Computed values

When the (011) facet of ferropseudobrookite (ferrous dititanate) (on: anion) is calculated with r2SCAN+U, the adsorption energy of H on an anion is 0.28 eV. We ran hybrid DFT (HSE06) on Mg2SeS (P-4m2) and found that its calculated least direct gap is 3.87 eV. We ran r2SCAN+rVV10 on LiHf3N4 (I4/mmm) (remark: 97% if the elements aren't told apart) and found that its share of the equilibrium shape on its main form of face is 67 %. When Mn$_{6}$Ga$_{2}$C (Fm$\bar{3}$m) is calculated with DFT (r2SCAN), the largest atomic moment is 3.04 μB, the magnetisation is 0.00 T, the size of the spin polarisation at Fermi level is 0.00 % and the lead of parallel spins over the best other order is -51 meV per magnetic atom.